Computed values

Task: estimate the r2SCAN+rVV10 result for the reaction B-N + NH3 → B-NH2 + H-N of one molecule with one B-N bond in amorphous sp²-bonded BN (at one 1.51 Å bond picked for a low transition state and for a low product, with the attacked B bonded to 3 N, and the leaving N to 3 B at angles of 105° and 135° to the bond, before the molecule comes) (remark: the glass is a bond-switching model).
Answer: Bader charge of the attacked B 2.28 e and Bader charge of the leaving N -2.23 e

Task: estimate the r2SCAN+rVV10 result for the reaction B-O + HCl → B-Cl + H-O of one molecule with one B-O bond in borophosphosilicate glass with three B and two P to 14 Si (modelled as Si28B6P4O75) (at one 1.38 Å bond picked as typical, with the attacked B bonded to 3 O, and the leaving O to 1 B and 1 P at an angle of 142° to the bond, at the transition state) (remark: the glass is a bond-switching model).
Answer: Bader charge of the attacked B 2.38 e, Bader charge of the leaving O -1.51 e, Bader charge of the molecule's Cl -0.64 e and Bader charge of the transferred H 0.62 e

Q: What does r2SCAN+rVV10 give for the reaction B-O + NH3 → B-NH2 + H-O of one molecule with one B-O bond in borosilicate glass (BSG) with 4 B atoms per 15 Si atoms (Si30B8O72 cell) (at one 1.37 Å bond picked for a low product, with the attacked B bonded to 3 O, and the leaving O to 2 B at an angle of 130° to the bond, with the molecule beside it, before it reacts) (remark: the glass is a bond-switching model)?
A: The Bader charge of the attacked B is 2.44 e, the Bader charge of the leaving O is -1.63 e, the Bader charge of the molecule's N is -1.33 e and the Bader charge of the transferred H is 0.46 e.

Task: estimate the r2SCAN+rVV10 result for the reaction B-N + H2O → B-OH + H-N of one molecule with one B-N bond in amorphous SiBCN with 8% H (modelled as Si28B24N54C8H10) (at one 1.45 Å bond picked for a low transition state, with the attacked B bonded to 3 N, and the leaving N to 1 H and 2 B at angles of 104° and 118° to the bond, with the molecule beside it, before it reacts) (remark: the glass is a bond-switching model; other bonds change too).
Answer: Bader charge of the attacked B 2.28 e, Bader charge of the leaving N -2.01 e, Bader charge of the molecule's O -1.37 e and Bader charge of the transferred H 0.66 e